Simulation summary

## MgCd3Zn2Se6 in P1
DFT (r2SCAN) results
mean electronic relative permittivity: 6.024
long-wavelength refractive index (mean over directions): 2.454

## TlRhF6 in R-3
DFT (PBEsol) results
remark: doubtful
mean electronic relative permittivity: 7.293
long-wavelength refractive index (mean over directions): 2.700

## LiCdInSe3 in Cm, ε_biax = +1.2% in the (001) plane
r²SCAN+D4 results
mean electronic relative permittivity: 5.747
long-wavelength refractive index (mean over directions): 2.397

## MgZnSi2P4 in I-4
DFT (PBEsol) results
remark: doubtful
mean electronic relative permittivity: 9.909
long-wavelength refractive index (mean over directions): 3.148

## BaCu2GeS4 in P3121, ε_biax = -0.8% in the (0001) plane
DFT (PBEsol) results
remark: doubtful
mean electronic relative permittivity: 8.406
long-wavelength refractive index (mean over directions): 2.899

## CsK3Pb4O6 in R3
DFT (r2SCAN) results
mean electronic relative permittivity: 4.486
long-wavelength refractive index (mean over directions): 2.118
birefringence (extraordinary less ordinary index): -0.008

## Th4N4BrCl3 in I4mm
DFT (PBEsol) results
mean electronic relative permittivity: 6.264
long-wavelength refractive index (mean over directions): 2.503
birefringence (extraordinary less ordinary index): -0.174

## Zn2HfSnO6 in R3
r²SCAN+D3(BJ)-ATM results
mean electronic relative permittivity: 4.299
long-wavelength refractive index (mean over directions): 2.073
birefringence (extraordinary less ordinary index): -0.107

## LaLuNb2O8 in Cm
r²SCAN+D3(BJ)-ATM results
mean electronic relative permittivity: 4.839
long-wavelength refractive index (mean over directions): 2.200

## Y2ScInN4 in Cmmm, ε_biax = -2.4% in the (001) plane
DFT (PBEsol) results
remark: doubtful
mean electronic relative permittivity: 10.11
long-wavelength refractive index (mean over directions): 3.179

## Ba4Tl3InBi4 in Cm
DFT (r2SCAN) results
remark: doubtful
mean electronic relative permittivity: 14.12
long-wavelength refractive index (mean over directions): 3.757

## Au3TaSe4 in P-43m
DFT (PBEsol) results
remark: doubtful
mean electronic relative permittivity: 8.703
long-wavelength refractive index (mean over directions): 2.950

## KAlS2 in C2/c
DFT (r2SCAN) results
mean electronic relative permittivity: 3.270
long-wavelength refractive index (mean over directions): 1.808

## LiHg2BSe4 in I-4
r²SCAN+D3(BJ)-ATM results
remark: doubtful
mean electronic relative permittivity: 8.422
long-wavelength refractive index (mean over directions): 2.902

## Be2SnGeP2As2 in C2
DFT (PBEsol) results
remark: doubtful
mean electronic relative permittivity: 12.29
long-wavelength refractive index (mean over directions): 3.505

## BaSrAlGa3O8 in P3
DFT (r2SCAN) results
mean electronic relative permittivity: 3.165
long-wavelength refractive index (mean over directions): 1.779
birefringence (extraordinary less ordinary index): -0.053